Crystal & Theory & Remark & Result & experiment \\
\hline
tetragonal Ca4Bi2O (001) on a cubic SiC2N4 (100) substrate & r2SCAN+rVV10 with HSE06 band edges & - & valence-band offset (Ca4Bi2O minus SiC2N4) 3.74 eV; conduction-band offset (Ca4Bi2O minus SiC2N4) -0.90 eV & - \\
F-43m AlAs(110) on P-4m2 InGaP2(100) [zincblende (110)], fit 3 & r2SCAN+rVV10 & - & separation work 1.10 J/m^2; shortest cross-interface distance d_min 2.34 angstrom; interface dipole -0.24 eV & - \\
tetragonal Cu2ZnSnS4 (100) on a trigonal SrSb2O6 (10-12) substrate & r2SCAN+rVV10 with HSE06 band edges & - & valence-band offset (Cu2ZnSnS4 minus SrSb2O6) 2.82 eV; conduction-band offset (Cu2ZnSnS4 minus SrSb2O6) -0.71 eV & - \\
RuGa on α-Ga2O3 (0001) & r2SCAN with HSE06 band edges & this method failed its lab check & n-type barrier height 0.84 eV; p-type barrier height 3.79 eV & - \\
TaN (10-10) (P-6m2)/monoclinic SrAl4O7 (100) & r2SCAN+rVV10 with HSE06 band edges & this method failed a lab check: a barrier's change between two metals on one substrate & n-type barrier height 0.35 eV; p-type barrier height 5.24 eV & - \\
NdN0.39O0.91/3C-SiC insulator-semiconductor interface & r2SCAN with hybrid band edges & a learned potential made the glass; this method failed its lab check; 4f levels left out & conduction-edge offset (NdN0.39O0.91 relative to 3C-SiC) 0.916 eV; valence-edge offset (hole barrier) -0.321 eV & - \\
Al2O3/Ge insulator-semiconductor interface & r2SCAN with hybrid band edges & a learned potential made the glass; this method failed its lab check & conduction-edge offset (Al2O3 relative to Ge) 2.698 eV; valence-edge offset (hole barrier) 3.934 eV & the interface of Ge with Al2O3: conduction band offset = 2.1 eV (Al2O3's edge is the higher, film, oxide grown by ALD, internal photoemission) \\
Ir (001) on tetragonal zirconia-structured HfO2 (101) & r2SCAN+rVV10 & this method failed a lab check: a work of adhesion's change between two substrates & ideal work of separation (W_sep) 1.79 J/m^2; adhesion work (no more than twice the surface energy of the metal) 1.79 J/m^2; equilibrium wetting angle θeq 120 deg & - \\
Zn3Ru on amorphous ZrO2 & r2SCAN with HSE06 band edges & a learned potential made the glass; doubtful & p-type barrier height 4.158 eV & - \\
CuAu (101) on PbF2 (111) & r2SCAN+rVV10 & this method failed a lab check: a work of adhesion's change between two substrates & ideal work of separation (W_sep) 0.63 J/m^2; adhesion work (no more than twice the surface energy of the metal) 0.63 J/m^2; equilibrium wetting angle θeq 123 deg & - \\
trigonal AgScSe2 (10-10) with a hexagonal TaSi2 (10-10) overlayer & r2SCAN+rVV10 & this method failed a lab check: work of separation & separation work 1.71 J/m^2 & - \\
P-31m Ta2N(11-2-1) on Pbcm PbO(100) & r2SCAN+rVV10 & this method failed a lab check: work of separation & separation work 0.89 J/m^2 & - \\
monoclinic Y2SiO5 (20-1) with a hexagonal MgB2 (10-10) overlayer & r2SCAN+rVV10 & - & shortest film–substrate distance 1.46 angstrom; interface dipole 1.75 eV & - \\
YIn3 on 6H-SiC (000-1) & r2SCAN with HSE06 band edges & this method failed its lab check & n-type barrier height 2.59 eV; p-type barrier height 0.32 eV & - \\
orthorhombic MgTi2O5 (001) with a rhombohedral Ni3C (01-12) overlayer & r2SCAN+rVV10 & - & shortest film–substrate distance 1.82 angstrom; interface dipole 0.14 eV & - \\
rhombohedral Sb (0001)/hexagonal InGaO3 (0001) & r2SCAN+rVV10 with HSE06 band edges & this method failed a lab check: a barrier's change between two metals on one substrate & n-type barrier height -0.33 eV; p-type barrier height 3.63 eV & - \\